Simulation summary

PbSb2O6-type CaSb2O6
functional: r2SCAN+U
formation energy: -2.17 eV per atom

CaCoO2 (calcium cobalt oxide) in P-42_1m
functional: r2SCAN+U
formation energy: -2.17 eV per atom

BeIn2S4 (beryllium indium sulfide) in I-42m
functional: DFT-HSE06
formation energy: -0.82 eV per atom

SiPNCl6 in P-1
functional: r2SCAN+rVV10
formation energy: -1.07 eV per atom

Co3CuN (cobalt copper nitride) in Pm-3m
functional: DFT-PBE
formation energy: 0.05 eV per atom

CaLu2HfO6 in R3
functional: DFT-HSE06
formation energy: -3.54 eV per atom

Eu(HF2)F in P4/nmm
functional: DFT-r2SCAN
formation energy: -3.13 eV per atom

intermetallic LaMn2Ni3 in P6/mmm
functional: DFT-r2SCAN
formation energy: -0.24 eV per atom

Fe(OH)F2 in I4_122
functional: r2SCAN+U
formation energy: -2.00 eV per atom

intermetallic Gd12Ru2Cu3Ag2 in Imm2
functional: DFT-r2SCAN
formation energy: -0.15 eV per atom

CuMnWO6 in P21
functional: DFT-r2SCAN
formation energy: -1.82 eV per atom

NaGd2CF3 in R3m
functional: DFT-PBE
formation energy: -2.40 eV per atom